r2SCAN with a full core hole predicts that the O atom (of those within 4 Å) whose 1s level changes most at an O vacancy (charge 0) in amorphous InGaZnO4 of low density (5.53 g/cm³) (remark: such values missed their lab check; a learned potential made the glass; some sites may ionize in a larger cell; some sites include a lasting rearrangement of the glass) has a first-moment (centroid) shift ΔE of the O K-edge absorption versus the same atom in the defect-free host, mean for the 4 sites coordinated to 1 In and 2 Ga of 0.04 eV and an O K-edge NEXAFS centroid shift from the defect-free reference at the same atom, averaged over 7 sites with 1 In, 1 Ga and 1 Zn nearest neighbors of 0.00 eV.
DFT (r2SCAN) gives Si replacing Mo at the coincidence interface between tetragonal MoSi2 (110) and β-phase Si3N4 (0001) (substituting for Mo 1.1 Å from the interface plane, one antisite atom per 0.53 nm², matched at 3:1 surface cells, rotated by 29.9°, Si3N4 strained by 3.1% and 2.8%) (remark: not checked against measurements; an idealized interface, with no sites tried inside the Si3N4; the two sides sheared, so it depends on the coverage) a solute segregation energy, referenced to a substitutional site in bulk MoSi2 (negative values favour segregation) of -4.35 eV.
BEEF-vdW on rescaled rev-vdW-DF2 geometries predicts that Mn_Mo in Mo(111) (site depth 2.5 Å) (remark: the same calculation in rev-vdW-DF2 missed its lab check on pure metals; its moment differs between functionals, so its structure may too) has an energy of substituting a free manganese atom for molybdenum, with the removed atom going to solid molybdenum of -2.89 eV and an energy of segregation from the corresponding site 5.2 Å deep to this site (negative if favorable) of -0.15 eV.
rev-vdW-DF2//r2SCAN+rVV10 predicts that the reaction Co(CH3CN)* + CH3CN(g) → Co(CH3CN)2* at the added Co atom (originally bonded to 4 Cl) on CoCl2(10-14) with one added CoCl2 unit (1.49 nm² cell) (remark: not checked against measurements) has a reaction energy of the ligand's uptake of -0.55 eV.
DFT-PBEsol predicts that monoclinic (P21/c) HfO2 with Pr on 18.8% of the cation sites and compensating vacancies on 4.69% of the O sites (stress-free, one quasi-random Hf26Pr6O61 cell) (remark: not checked against measurements) has a mean optical dielectric constant of 4.82.
r2SCAN+rVV10 predicts that a top Hf atom (originally bonded to 6 F; already out on the surface, 6.3 Å from its lattice site) carrying 2 OCH3 (the surface has 2 F fewer) on fluorinated monoclinic HfO2(-111), with 18.3 F per nm² (in a rebuilt form of the surface, 1.31 nm² cell) (remark: includes a rearrangement of the surface; the surface has many rebuilt forms, and lower ones may exist; the surface is metastable, as it has a lower form) has an atomic charge of Hf from Bader analysis of 2.81 e, a total ligand charge by Bader partitioning of -1.24 e, a displacement of the Hf atom away from the surface of -1.27 Å, a length of the shortest bond between Hf and a surface atom of 2.10 Å and a number of remaining Hf–surface bonds of 2.
RPBE on r2SCAN geometries gives Cr_{i} migration in TaN [P-62m, #189] (remark: not checked against measurements; may not be converged with the cell's size; a lower path may be missing) a highest saddle-point energy along the Cr diffusion path relative to bulk Cr of 8.57 eV.
ωB97X-D3(BJ) predicts that the gas-phase silylation Mo(CH2CHCH2)Cp(CO)2 + Si2Cl6 → Mo(SiCl3)Cp(CO)2 + SiCl3CH2CHCH2 (remark: an atom bridges the metal and another atom in the product) has a ΔS of reaction at 1 bar and 298 K of 34.3 J/(mol K) and a ΔZPVE from reactants to products of -2.6 kJ mol⁻¹.
PBEsol ΔSCF on HSE06 geometries gives an Al atom (bonded to 4 O at 1.87 to 2.08 Å; 1.7 Å from the defect's centre; 5.1 Å into the amorphous Al2O3 from the interface) at an O vacancy (charge 0; 3.5 Å into the amorphous Al2O3 from the interface) in a stack of Al2O3 on Ge(001) (remark: atoms' shifts narrowly missed their lab check; one small model of the interface; the frozen core made Al's shifts 12% off in test molecules) an Al 2p XPS peak shift toward higher binding energy from the average position inside the amorphous Al2O3 before the defect is introduced of -0.20 eV, an initial-state Al 2p CLS vs. the mean line of the defect-free a-Al2O3 interior of 0.62 eV and an Al 2p binding energy shift arising from final-state effects, relative to the average line inside the amorphous Al2O3 in the absence of the defect of -0.82 eV.
DFT (r2SCAN) predicts that a Ga atom (bonded to 5 O; 3.39 Å from the defect) at an O vacancy holding one H (charge -1; as H on metal; the missing O was bonded to 3 Ga; nearest metals Ga at 1.8 Å, Ga at 1.8 Å, Ga at 2.6 Å, Ga at 3.4 Å and Ga at 3.5 Å) in amorphous In-Ga oxide (In:Ga = 1:5) (remark: such values missed their lab check; a learned potential made the glass; metals trap two of the electrons, and in HSE06 such forms are almost never as stable as charge +1; includes a lasting rearrangement of the glass) has a ⁷¹Ga quadrupole coupling constant (C_Q) of 27.9 MHz and a η (EFG) of 0.32.
DFT (r2SCAN) gives a threefold-coordinated In atom (two P neighbors, one O neighbor, one dangling bond) near the Al2O3/In-terminated InP(001) interface (0.5 Å into the InP from interface 1, the upper cation-terminated (001) face of InP against Al2O3, total charge +1, reaction: In-H → bare In + H in a nearby bond) (remark: one path at one site in one model; the bonds that change differ from those named; not checked against measurements) a ΔETS vs. neutral passivated site and a hole at the InP valence band maximum of 0.74 eV and a final-state energy relative to the neutral passivated site and a hole at the InP valence-band maximum of 0.04 eV.
optB88-vdW//rev-vdW-DF2 gives the Rh(CO)2 adsorbate on Rh(100) (remark: the same calculation in rev-vdW-DF2 missed its lab check) an energy of formation from Rh(s), CH4(g), H2O(g) and H2(g) of 1.88 eV.
rev-vdW-DF2//r2SCAN+rVV10 gives the reaction Hf(OH)* + F* + H2O(g) → Hf(OH)2* + HF(g) at a top Hf atom (originally bonded to 6 F) on HfF4 surface with (100) orientation (1.52 nm² cell) (remark: not checked against measurements) a reaction energy of the ligand's uptake of 0.27 eV.
r2SCAN with a full core hole gives the O atom (of those within 4 Å) whose 1s level changes most at an O vacancy (charge 0) in amorphous Ga-Zn oxide (Ga:Zn = 5:1) (remark: such values missed their lab check; a learned potential made the glass; some sites include a lasting rearrangement of the glass) a center of gravity of the O K-edge absorption from 528 to 548 eV (mean of the 3 sites coordinated to 2 Ga, 1 eV broadening, energy scale calibrated to the measured ZnO peak) of 538.46 eV, a centroid of the O K-edge X-ray absorption spectrum from 528 to 548 eV, broadened by 1 eV, aligned to the experimental peak of ZnO and averaged over the 14 O sites coordinated by 2 Ga and 1 Zn of 538.72 eV, a center of gravity of the O K-edge absorption from 528 to 548 eV (mean of the 7 sites coordinated to 3 Ga, 1 eV broadening, energy scale calibrated to the measured ZnO peak) of 538.77 eV, a centroid of the O K-edge X-ray absorption spectrum from 528 to 548 eV, broadened by 1 eV, aligned to the experimental peak of ZnO and averaged over the 3 O sites coordinated by 3 Ga and 1 Zn of 538.89 eV, a shift in the O K-edge absorption threshold from that of the same atom with no defect, average of 32 sites of -0.39 eV and a shift of the O K-edge absorption threshold with respect to the same atom in the absence of the defect, minimum across 32 sites of -1.50 eV.
r2SCAN on HSE06 geometries predicts that Mg on Al's site next to Sc on Al's site in wurtzite AlN [P63mc] (charge 0, spin 1/2, about Cs symmetry, nucleus: Mg with 4 N at 1.99 to 2.21 Å, part of the defect, 2.21 Å from the atom with the most spin) (remark: the isotropic part lacks core polarization) has a ²⁵Mg isotropic hyperfine coupling constant of 7.00 MHz and an axial component b of the ²⁵Mg hyperfine tensor (A∥ = A_iso + 2b) of -1.47 MHz.
DFT (r2SCAN) gives H_O-doped MgZnO2 (Pmc2_1, 1.56% of O sites, 6.6×10^20 cm^-3) (ordered alloy, periodic array of neutral dopants, site beside 2 Mg and 2 Zn, at the undoped r2SCAN lattice, site symmetry m, no spin-orbit coupling) (remark: not checked against measurements; another form is close in energy, and other methods may prefer it) a doped-to-undoped band velocity ratio at the Fermi surface, corrected for supercell band folding of 0.86, an unfolded spectral weight at the Fermi level of 88 %, a H contribution to the band at the Fermi level of 0.6 % and a projected weight of the undoped band on the atom to be replaced, at the Fermi surface of 1.0 %.
G0W0@ωB97X-D3(BJ)//ωB97X-D3(BJ) predicts that gaseous FeF3 (name: iron trifluoride) (remark: not checked against measurements) has an ionisation energy of occupied level 1, counted from the highest, degenerate levels grouped of 13.6 eV, an ionisation energy of occupied level 2, counted from the highest, degenerate levels grouped of 14.5 eV, an ionisation energy of occupied level 3, counted from the highest, degenerate levels grouped of 14.8 eV, an ionisation energy of occupied level 4, counted from the highest, degenerate levels grouped of 15.1 eV, an ionisation energy of occupied level 5, counted from the highest, degenerate levels grouped of 15.3 eV and an ionisation energy of occupied level 6, counted from the highest, degenerate levels grouped of 16.0 eV.
r2SCAN+rVV10 predicts that a gain peak (mostly the antisymmetric stretch of H bonded to two Si) in the infrared difference spectrum (after less before, reacting groups only, field normal to the surface, 20 cm-1 line width) of the step Cl* + H* → HCl(g) (with both atoms from the first of two neighbouring top atoms that aren't dimerised (SiH-Cl and SiH-H); each site atom also has an outer H) on otherwise H-saturated Ge(001)-2×1 with one Si surface layer (2.6 nm² cell) (remark: not checked against measurements; the product may have lower forms) has an IR intensity gain per cell, expressed as a single line of equal peak height of 2.2 km/mol.
r2SCAN+rVV10 predicts that the band of the O-H stretch of hydrogen-bonded OH bonded to Si (mixed with the O-H stretch of hydrogen-bonded OH bonded to Hf and Si; one mode per cell) at the reacting site after the step O-HfI3* + H2O → O-HfI2(OH)* + HI (earlier: HfI4 binds at O-H and loses I as HI) on α-cristobalite SiO2(101) with 4.9 single silanols per nm² (1.6 nm² cell) (remark: such values missed their lab check in r2SCAN+rVV10; the product may have lower forms) has a harmonic vibrational frequency of 3477 cm⁻¹ and a harmonic wavenumber after deuteration (H → D) of 2538 cm⁻¹.
hybrid DFT (HSE06) predicts that an yttrium vacancy next to zirconium replacing yttrium in C-type Y2O3 (in the lowest form on its migration path) (remark: a rival form or path lies close; not checked against measurements) has a defect relaxation volume in charge state -2 at EF = E_VBM of 3.5 Å3 and a relaxation volume in charge state -2 with the Fermi level at the conduction band minimum of -5.8 Å3.
G0W0@ωB97X-D3(BJ)//ωB97X-D3(BJ) gives gaseous B(OH)3 (name: trihydroxyborane) an ionisation energy of occupied level 1, counted from the highest, degenerate levels grouped of 12.5 eV, an ionisation energy of occupied level 2, counted from the highest, degenerate levels grouped of 14.1 eV, an ionisation energy of occupied level 3, counted from the highest, degenerate levels grouped of 15.0 eV, an ionisation energy of occupied level 4, counted from the highest, degenerate levels grouped of 18.8 eV and an ionisation energy of occupied level 5, counted from the highest, degenerate levels grouped of 19.8 eV.
DFT (LDA) gives ZrO2 in the polar orthorhombic Pca2_1 structure with La replacing 3.12% and Sc replacing 3.12% of the cations, charge-balanced by vacancies on 1.56% of the O sites (stress-free, one quasi-random Zr30LaScO63 cell, single domain, axis 1 the long one and 3 along the polarization as counted from fluorite) (remark: not checked against measurements) a C11 of 382 GPa, a C22 of 367 GPa, a C33 of 359 GPa, a C23 of 123 GPa, a C13 of 125 GPa and a C12 of 157 GPa.
ωB97M-V/C-PCM//B3LYP-D4 with no outer waters and a literature proton hydration energy predicts that the loss of H⁺ and 2 H2O from [Hg(NO3)(H2O)5]⁺ in water to give [Hg(NO3)(OH)(H2O)2] (ligand, in any protonation state: nitrate) (remark: the same calculation in ωB97M-V/SMD missed its lab check) has an acid dissociation constant (pKa) at 25 °C of -4.7.
ωB97M-V/SMD//B3LYP-D4 gives the aqueous cleavage of the Si-Br bond of Si(SiH3)3-Br (a cluster model of silicon after a halogen's etch) by HF (3 further explicit waters, etchant at 1 mol/L, associative path) (remark: this method missed its lab check; no saddle was found, so a constrained structure stands in for it) a Gibbs free energy of TS2 (Si–Br bond cleavage) relative to the separated reactants at 25 °C of -2.3 kJ mol⁻¹.
RPBE-D3//r2SCAN+rVV10 predicts that Hf(NMe2)4 adsorbed on β-Si3N4(0001) with 6.0 Si-H and 6.0 NH per nm² (coverage 0.67 per nm², intact) (remark: not checked against measurements) has an energy of adsorption, negative when adsorption is favorable of -0.85 eV.
RPBE//rev-vdW-DF2 gives the surface reaction CH3O* → CH3* + O* over η2-CuAl(001) (Al/Cu termination, b < c < a setting) a barrier height from the adsorbed reactant to the transition state of 1.52 eV.
DFT (r2SCAN) gives an In atom (bonded to 4 O; to 5 O without the defect; 2.42 Å from the defect) at an O vacancy with one H 2.3 Å away (charge -1; as H on metal; the missing O was bonded to 1 In and 4 Zn; the metals nearest to the vacant site are Zn at 1.5 Å, Zn at 1.7 Å, Zn at 2.0 Å, Zn at 2.4 Å and In at 2.4 Å) in amorphous In-Zn-O with In:Zn = 1:5 (remark: not checked against measurements; a learned potential made the glass; it may ionize in a larger cell; metals trap two of the electrons, and in HSE06 such forms are almost never as stable as charge +1; without the cell's charged background, about 0.2 eV higher per unit of positive charge; with the core hole its sign may differ) an In 1s binding energy shift in the initial-state approximation, relative to the In mean in the pristine film of 0.42 eV and an In 1s binding energy shift without final-state effects, relative to the same atom in the absence of the defect of 0.05 eV.
DFT-PBEsol gives Hf0.5Zr0.5O2 (polar orthorhombic, No. 29) doped with La and W on 6.25% and 3.12% of the cation sites respectively (stress-free, one quasi-random Zr15Hf14La2WO64 cell, uniform polarization reversal with oxygen crossing the cation planes, through Pbcm) (remark: the same calculation in r2SCAN+rVV10 missed its lab check; real films switch at far lower fields) an intrinsic Ec from the steepest slope of the path (forward) of 16.3 MV/cm and an ideal coercive field from the steepest point of the switching energy profile, backward of 16.2 MV/cm.
HSE06 ΔSCF on r2SCAN geometries gives a hydroxyl's O at an O vacancy holding two H (charge +2) in amorphous In-Ga-Zn-O (In:Ga:Zn = 1:3:2) (remark: a learned potential made the glass; some sites include a lasting rearrangement of the glass) an O 1s XPS BE shift variability between sites (1 SD, n = 8) of 0.58 eV.
optB88-vdW//rev-vdW-DF2 gives the reaction Ni(iPr-dad)2(g) + SiCl4(g) + 8 H2(g) → NiSi(s) + 4 CH3CHCH2(g) + 2 C2H4(g) + 4 HCl(g) + 4 NH3(g) (iPr-dad: 1,4-diisopropyl-1,4-diazabutadiene) (remark: this method missed its lab check, putting depositions too far uphill) a reaction energy (electronic) of 2.65 eV, a ΔG_rxn (200 °C, each gas at 1 bar) of -1.20 eV, a ΔG_rxn (300 °C, each gas at 1 bar) of -2.13 eV and a ΔG_rxn (400 °C, each gas at 1 bar) of -3.02 eV.
LAK on r2SCAN geometries gives an O atom (bonded to 1 In, 1 Ga and 2 Zn; 2.53 Å from the defect) at interstitial H (charge -1; as H on metal; nearest metals Ga at 1.6 Å, Zn at 1.8 Å, In at 2.5 Å, Zn at 2.7 Å and Ga at 3.1 Å) in amorphous In-Ga-Zn oxide (In:Ga:Zn = 4:1:1) (remark: such values missed their lab check; a learned potential made the glass; usually not the lowest form at this charge; includes a lasting rearrangement of the glass) a C_Q (e²qQ/h) of ¹⁷O of -3.36 MHz.
HSE06+D3(BJ) predicts that W on Hf's site near the interface of amorphous HfO2 on monolayer WS2 (2.3 Å into the amorphous HfO2 from interface 1, at a site bonded to 6 O) (remark: one site in one model) has a net spin magnetic moment in charge state +2 of 0.00 Bohr magnetons, a closest-neighbor bond length of the W atom, to O, charge state +2 of 1.776 Å and an intrinsic atomic orbital (IAO) partial charge of W in charge state +2 of 2.01 e.